Formula & Symmetry & Case & Theory & Remark & Result \\
\hline
Ga4HfNb & Pmmm & W at the Nb position (W_Nb), 1 out of 6 & PET-OMat-S (machine-learned potential) & - & energy of substitution 1.42 eV \\
NbS4Se4W3 & P3m1 & neutral Se vacancy (V_Se) (site 3 of 4), simulation box of 36 atoms & LDA & - & average DOS within approximately ±0.4 eV of the Fermi level 0.227 states/eV per atom \\
C3Ta2Zr & P-3m1 & - & r²SCAN & - & average DOS within approximately ±0.4 eV of the Fermi level 0.264 states/eV per atom \\
PbSSeSn & Cm & - & PBE0 & doubtful: the step to a band edge, which was taken from another method's bands, may not hold here & theoretical band gap E_g 0.43 eV \\